Computed values

## adsorbate-free MgO(100), ordered monolayer of the sulfonic acid C6H6O3S (R-SO3H → RSO3* + H*, R = phenyl, H* on a surface anion), surface density 3.25 molecules per nm², 2 in each cell
rev-vdW-DF2 results
average number of molecule–surface bonds: 3 per molecule
mean O_ads–Mg_surf bond length: 2.24 Å

## Ir(111) (clean surface), ordered monolayer of the alkyne C8H6 (R-C≡CH → RCC* + ½ H2, R = phenyl), surface density 5.24 molecules per nm², 2 in each cell
rev-vdW-DF2 results
average number of molecule–surface bonds: 4 per molecule
mean C_ads–Ir_surf bond length: 2.07 Å

## clean (101) facet of anatase-phase TiO2, ordered monolayer of C6H6O (R-OH → RO* + H*, R = phenyl, H* on a surface anion), surface density 2.58 molecules per nm², 1 in each cell
rev-vdW-DF2 results
average number of molecule–surface bonds: 1 per molecule
distance from the adsorbed molecule's O to the surface Ti it is bonded to: 1.86 Å

## adsorbate-free AlN(10-10), ordered monolayer of the thiol C2H6S (R-SH → RS* + H*, R = ethyl, H* on a surface anion), surface density 2.59 molecules per nm², 2 in each cell
rev-vdW-DF2 results
average number of molecule–surface bonds: 2 per molecule
mean S_ads–Al_surf bond length: 2.47 Å

## bare Cu2O(111), ordered monolayer of the carboxylic acid C13H10O2 (R-COOH → RCOO* + H*, R = biphenyl-4-yl, H* on a surface anion), 4.84 molecules per nm², 3 per cell
rev-vdW-DF2 results
remark: a non-stoichiometric surface may be more stable; not every molecule is bonded to the surface; protons moved, so the layer isn't quite the equation's product; includes a rearrangement of the surface
average number of molecule–surface bonds: 1 per molecule

## Ag(111) (clean surface), ordered monolayer of the sulfonic acid C6H6O3S (R-SO3H → RSO3* + ½ H2, R = phenyl), surface density 4.63 molecules per nm², 2 in each cell
rev-vdW-DF2 results
average number of molecule–surface bonds: 3 per molecule
mean O_ads–Ag_surf bond length: 2.30 Å

## Pt(111) (clean surface), ordered monolayer of C6H6O (R-OH → RO* + ½ H2, R = phenyl), surface density 3.75 molecules per nm², 1 in each cell
rev-vdW-DF2 results
average number of molecule–surface bonds: 2 per molecule
distance from the adsorbed molecule's O to the surface Pt it is bonded to: 2.10 Å
distance from the adsorbed molecule's C to the surface Pt it is bonded to: 2.19 Å

## bare rutile SnO2(110), ordered monolayer of the sulfonic acid C6H6O3S (R-SO3H → RSO3* + H*, R = phenyl, H* on a surface anion), surface density 4.66 molecules per nm², 2 in each cell
rev-vdW-DF2 results
remark: sensitive to the slab's thickness; not every molecule is bonded to the surface
average number of molecule–surface bonds: 1 per molecule
mean O_ads–Sn_surf bond length: 2.17 Å